## cubic Nb1 O6 Pb2 Zr1 (Fm-3m)
TPSS results
density of states within about 0.2 eV of the Fermi level: 0.369 states/eV per atom

## cubic Bi1 Ca6 N2 Si1 (Fm-3m)
DFT (LDA) results
lowest optical phonon at the zone centre (negative if imaginary): 57.63 cm⁻¹

## monoclinic Co2 Ni1 Ru1 Si8 (C2/m)
DFT-PBE results
lattice constant a: 12.86 Å
lattice constant b: 3.824 Å
lattice constant c: 6.683 Å
density: 5.151 g/cm³
mean distance to the nearest neighbour: 2.325 Å
β of the conventional cell: 99.72 °

## orthorhombic Al1 Co1 Ni1 Pt1 (Pmmm)
DFT-PBEsol results
longest distance from Al to its first shell of neighbours: 2.604 Å

## tetragonal Co1 Mn1 Ni3 Pd3 (P-4m2), -2% biaxial strain in the (001) plane
DFT-r2SCAN results
net moment: 1.15 μB/atom

## cubic Ca1 Cd1 Co4 O8 (F-43m), at 10 GPa
DFT-HSE06 results
calculated band gap: 3.77 eV

## rhombohedral Al2 Lu1 O6 Y1 (R32)
MACE-MPA-0 (machine-learned potential) results
lowest optical phonon at the zone centre (negative if imaginary): -48.26 cm⁻¹

## wurtzite SiC, +2% biaxial strain in the (0001) plane
DFT-PBEsol results
energy relative to the unstrained cell: 14.78 meV/atom
mean in-plane stress, positive in tension: 11.08 GPa

## trigonal ordered AlP0.5As0.5 (P3m1), +2% uniaxial strain along [0001]
DFT (LDA) results
calculated smallest direct gap: 2.041 eV

## β-V2H (C2/m), +3% biaxial strain in the (001) plane
DFT-PBE results
density of states within about 0.2 eV of the Fermi level: 0.706 states/eV per atom
mean Fermi velocity: 3.409 10⁵ m/s
energy relative to the unstrained cell: 14.65 meV/atom
mean in-plane stress, positive in tension: 8.069 GPa

## trigonal Au1 In2 Ni2 (P3m1)
DFT-r2SCAN results
calculated band gap: 0.00 eV

## S1 Se1 V1, free-standing 2D crystal, -0.5% biaxial strain in its plane
DFT-PBE results
calculated band gap: 0.00 eV